Calculated properties

Task: estimate the DFT (r2SCAN) result for orthorhombic ZrTaCr (Imma).
Answer: ε2 at 3 eV excluding the intraband (Drude) term 16 and ε2 at 5 eV excluding the intraband (Drude) term 11

Task: estimate the hybrid DFT (HSE06) result for tetragonal SrPd₂SbAs (P4/nmm).
Answer: computed band gap with SOC 0.00 eV

Task: estimate the DFT (r2SCAN) result for monoclinic Rb₂BiF₇ (C2/c).
Answer: me*[001] 1.3 mₑ, b-axis electron effective mass 1.3 mₑ and electron effective mass m* parallel to the reciprocal axis a* 1.6 mₑ

Task: estimate the DFT (r2SCAN) result for monoclinic NiIrGa (Cm).
Answer: V/N 12.9 Å^3/atom

Task: estimate the DFT (r2SCAN) result for hexagonal Sc₄ZnGeC₂ (P6̄m2).
Answer: reflectance at a wavelength of 450 nm 45 %, reflectance at a wavelength of 550 nm 52 %, reflectance at a wavelength of 633 nm 53 % and reflectance at a wavelength of 650 nm 53 %

Q: What does DFT (r2SCAN) give for La2PdAg (P21/m)?
A: The number of electrons in occupied 4d states per Ag atom is 9.7 and the EF-referenced center of mass of the occupied Ag 4d partial DOS is -5.41 eV.

Task: estimate the DFT (r2SCAN) result for K2TlCdF5 (Immm).
Answer: formation enthalpy -2.53 eV per atom

Task: estimate the DFT (r2SCAN) result for monoclinic UO₂(IO₃)₂ (P2₁/c).
Answer: C44 42.9 GPa, C55 9.4 GPa, C66 32.1 GPa, C15 -3.9 GPa, C25 -7.5 GPa and C35 0.0 GPa

Q: What does DFT (r2SCAN) give for Ba2NiC2 (P-3m1)?
A: The G is 22.9 GPa, the modulus of elasticity is 60.5 GPa, the Poisson's ratio (μ) is 0.32, the density is 5.20 g cm⁻³, the bulk modulus B is 49.1 GPa and the universal anisotropic index is 6.6.

Task: estimate the DFT (r2SCAN) result for tetragonal Cu₂Sn (P4/nmm).
Answer: C11 139 GPa, C12 74.8 GPa, C13 84.0 GPa, C33 191 GPa, C44 37.5 GPa and C66 43.4 GPa

Q: What does hybrid DFT (HSE06) give for orthorhombic ZrGeTeSe₃ (Cmc2₁)?
A: The computed VBM–CBM gap is 1.31 eV.

Q: What does r2SCAN+rVV10 give for monoclinic K₃Sr₂PaS₆ (C2/m)?
A: The number of electrons in occupied 3p states per K atom is 6.0, the occupied K 3p band center relative to the valence band maximum is -12.47 eV, the number of electrons in occupied 6d states per Pa atom is 2.8, the number of electrons in occupied 5f states per Pa atom is 1.6, the occupied Pa 5f band center relative to the valence band maximum is -0.64 eV and the number of electrons in occupied 3p states per S atom is 5.0.